Simulation summary

rhombohedral Ba₂AuO₂Br (112̄0) (R3̄m, rhombohedral), t_film = 4.3 Å
functional: hybrid DFT (HSE06)
electron affinity χ: 1.0 eV

triclinic W₆Mo₃Cr₃C₇N₅ (P1, triclinic)
functional: vdW-DF2
computed bandgap energy: 0.0 eV

Mg2CoWO6 (R3)
functional: DFT (r2SCAN)
lattice parameter a: 5.127 Å
unit cell dimension c: 13.86 Å

orthorhombic KGa (Pnma, orthorhombic), neutral interstitial He (Heᵢ), Ga-rich limit, 32-atom supercell
functional: DFT (r2SCAN)
formation energy: 0.3 eV

orthorhombic Mo₂Ru₃Co₃ (Amm2, orthorhombic), neutral Mo vacancy (V_Mo) (site 1 of 2), 32-atom cell, chemical potentials of the pure elements
functional: hybrid DFT (HSE06)
remark: doubtful: it includes the strain energy of another functional's geometry
formation energy: 4.2 eV

tetragonal Pd₉GaSn₂ (I4mm, tetragonal), neutral Sn vacancy (V_Sn) (site 2 of 2), 24-atom cell, chemical potentials of the pure elements
functional: hybrid DFT (HSE06)
remark: doubtful: it includes the strain energy of another functional's geometry
formation energy: 3.6 eV

trigonal CaY₃Pt₈ (P3m1, trigonal), Cu incorporated on the Pt sublattice (Cu_Pt) (site 2 of 4), 1-in-24 replacement
functional: DFT-PBEsol
energy of substitution: 0.6 eV

YLuSc2O6 (R3), neutral Y interstitial, 40-atom cell, from the pure elements
functional: OFR2
remark: doubtful: it includes the strain energy of another functional's geometry
formation energy: 4.6 eV

trigonal Ga₅AlAsSb₅ (P3m1, trigonal), neutral Ga vacancy (V_Ga) (site 2 of 5), 36-atom cell, chemical potentials of the pure elements
functional: DFT (LDA)
remark: doubtful: it includes the strain energy of another functional's geometry
formation energy: 2.3 eV

triclinic Ti₃Te₅ (P1̄, triclinic), neutral Ti vacancy (V_Ti) (site 4 of 4), Te-rich limit, 32-atom supercell
functional: PET-OMAD-S (machine-learned potential)
formation energy: 0.4 eV

orthorhombic ZrSe₂ (zirconium(IV) selenide) (Pca2₁, orthorhombic), (100) facet, t_film = 10.0 Å
functional: DFT-PBEsol
surface energy σ: 0.9 J/m^2

monoclinic MgCdTe₂ (010) (Cm, monoclinic), t_film = 9.2 Å
functional: DFT-PBEsol
surface energy σ: 0.3 J/m^2

rhombohedral CdZn₃Se₃Te (R3m, rhombohedral)
functional: DFT (r2SCAN)
VRH shear modulus G: 23.99 GPa
VRH Young's modulus: 63.13 GPa
C11: 96.35 GPa
C12: 42.80 GPa
C13: 34.13 GPa
C33: 99.72 GPa

cubic NbMo (Pm3̄m, cubic)
functional: DFT-PBEsol
DOS within ~0.2 eV of E_F: 0.565 states/eV per atom
average v_F: 8.646 10⁵ m/s
VRH shear modulus G: 89.07 GPa
VRH Young's modulus: 236.9 GPa
C11: 408.2 GPa
C12: 144.0 GPa

tetragonal Y₂NBi (100) (P4/nmm, tetragonal), t_film = 4.5 Å
functional: hybrid DFT (HSE06)
computed direct band gap: 1.232 eV

rhombohedral BaCuZnAl (R3m, rhombohedral)
functional: DFT-PBEsol
DOS within ~0.4 eV of E_F: 0.562 states/eV per atom

monoclinic ZrSn₄S₂Se₈ (Cm, monoclinic)
functional: r2SCAN-L
harmonic average of the effective mass of holes over crystal directions: 0.398 m_0

monoclinic Na₃InP₂O₈ (C2/m, monoclinic)
functional: evGW0@r2SCAN
computed widest DOS gap near the Fermi level E_F: 6.712 eV
computed highest occupied to lowest unoccupied eigenvalue gap: 6.712 eV

orthorhombic RuCo₄Ni (Amm2, orthorhombic)
functional: DFT (LDA)
magnetic moment: 0.9 Bohr magnetons per atom

trigonal Ru₉Ir₅ (P3m1, trigonal), Co incorporated on the Ru sublattice (Co_Ru) (site 4 of 9), Co doping level: 11.1%
functional: DFT-PBEsol
DOS within ~0.4 eV of E_F: 0.922 states/eV per atom
near-E_F spin polarization: -1.12 %
highest spin magnetic moment among all atomic sites: 1.389 Bohr magnetons

monoclinic Ba₃Hg₁₀In (C2/m, monoclinic), Sn incorporated on the Hg sublattice (Sn_Hg) (10-fold site), 1-in-20 replacement
functional: DFT-PBEsol
energy of substitution: 0.0 eV

tetragonal PdPtNi₂Ge₂ (P4mm, tetragonal), Au incorporated on the Pd sublattice (Au_Pd), 1-in-4 replacement
functional: WC
DOS within ~0.4 eV of E_F: 0.300 states/eV per atom

triclinic VHf₂NbC₄ (P1̄, triclinic), B incorporated on the C sublattice (B_C) (next to 3 Hf, 1 Nb and 2 V), 1-in-16 replacement
functional: MGGAC
DOS within ~0.4 eV of E_F: 0.356 states/eV per atom

orthorhombic GeGa₂O₄ (Ama2, orthorhombic), Cd incorporated on the Ga sublattice (Cd_Ga), 1-in-12 replacement
functional: DFT-PBEsol
energy of substitution: 2.7 eV

monoclinic ZrSn₂S₂Se₄ (C2/m, monoclinic), 2D sheet, 2 monolayers
functional: rVV10
electron affinity χ: 5.9 eV

orthorhombic CuAsSe₂ (100) (Pna2₁, orthorhombic), t_film = 11.4 Å
functional: HISS
remark: doubtful: the cell's symmetry or starting geometry may have kept it from a lower structure
computed direct band gap: 1.311 eV

Tl5Cl3Br2 (C2/m)
functional: hybrid DFT (HSE06)
average volume per atom: 36 Å³/atom

monoclinic Sr₄Bi₂O (P2₁/m, monoclinic)
functional: DD-PBE0
computed widest DOS gap near the Fermi level E_F: 0.535 eV
computed highest occupied to lowest unoccupied eigenvalue gap: 0.535 eV

orthorhombic Na₂AgCl₃ (100) (Immm, orthorhombic), t_film = 7.9 Å
functional: HSEsol
ionization potential: 6.6 eV

rhombohedral MgVI₄ (R3̄m, rhombohedral), Li incorporated on the Mg sublattice (Li_Mg), 1-in-4 replacement
functional: DFT (LDA)
remark: doubtful: it includes the strain energy of another functional's geometry
energy of substitution: 0.4 eV

CaMnF5 (C2/c), Bi substituting for Ca, 1 in 4
functional: DFT (LDA)
remark: not the ground state
net spin magnetisation per cell: 17 Bohr magnetons
highest spin magnetic moment among all atomic sites: 4.137 Bohr magnetons

hexagonal CoNiCu₂ (P6̄m2, hexagonal)
functional: DFT (LDA)
remark: doubtful: it includes the strain energy of another functional's geometry
enthalpy of formation: 0.1 eV/atom